Simulation summary

formula  space group  method  result
tetragonal MgRuNbO6  P4_2nm  HSE06 hybrid DFT  calculated smallest direct band-gap energy Eg,dir 2.39 eV
Na2MgSiO4  Pna21  r2SCAN meta-GGA  stiffness coefficient c11 109 GPa; stiffness coefficient c12 43.3 GPa; stiffness coefficient c13 78.4 GPa; stiffness coefficient c22 109 GPa; stiffness coefficient c23 67.5 GPa; stiffness coefficient c33 138 GPa
NaLiSn2Br6  R3  HSE06 hybrid DFT  calculated bandgap energy 3.36 eV
monoclinic Sr4LaMn5O13  P2/m  r2SCAN+U  total magnetic moment per atom 0.00 μB per atom